First-principles data

Calculations on RhInO$_4$ [P2$_1$/c] with r2SCAN meta-GGA yield a V/N of 11.6 Å^3/atom.
With DFT (PBEsol), we obtain for ceria (CeO2) [Fm-3m] (+1.5% biaxial strain in the (111) plane, other dimensions held) a lowest zone-center optical phonon frequency (negative if imaginary) of 252.6 1/cm.
Calculations on YMnPb [P6$_3$/mmc] with r2SCAN+rVV10 yield a formation energy from the elements of -0.36 eV atom⁻¹.
Calculations on BaCuGa3 [I4mm] with r2SCAN+SOC yield a V/N of 21.3 Å^3/atom.
With HSE06 hybrid DFT, we obtain for Cs$_2$KRbAu$_2$P$_2$ [Pm] (remark: doubtful: it includes the strain energy of another functional's geometry) an energy relative to the composition-weighted average of CsRbAuP and CsKAuP in their P21/m forms of 0.765 meV atom⁻¹.
Calculations on Cu2ScAlSe4 [No. 121] ((001) biaxial strain, ε = +0.5%) with BLYP yield a V/N of 24.9 Å^3/atom.
Calculations on TeSe$_2$ [C2] with DFT-LDA (remark: doubtful: it relaxed to a cell whose proportions differ from the given one's by over 8%) yield a calculated band gap of 0.06 eV.
With GFN1-xTB (tight binding), we obtain for AlB$_3$P$_4$ [Cm] (+0.8% biaxial strain parallel to (010)) a V/N of 14.4 Å^3/atom.
With HSE06 hybrid DFT, we obtain for GaAl$_2$As$_2$Sb [I$\bar{4}$m2] (+1.5% axial strain in the [100] direction) a calculated band gap of 1.57 eV.
Calculations on YZrTe [P4/nmm] (with the lattice vectors of ScZrTe) with AM05 yield a D(E) averaged from about 0.2 eV below to about 0.2 eV above E$_F$ of 0.535 states/eV per atom.
Calculations on NaReCl$_6$ [R$\bar{3}$] with PET-OMat-S (machine-learned potential) yield a V/N of 31.4 Å^3/atom.
With DFT (PBEsol), we obtain for Pt$_2$AuZn$_3$ [P4/mmm] a lattice constant a of 2.839 angstrom, a c lattice constant of 10.75 angstrom, a ρ$_{calc}$ of 15.01 g/cm^3 and an average nearest-neighbor distance of 2.663 angstrom.